Formula, Space group, System, Theory, Remark, Surface energy [J/m2]
Ni2B, Fm-3m, "(311) surface, 8.7 Å film", WC, doubtful: it includes the strain energy of another functional's geometry, 2.8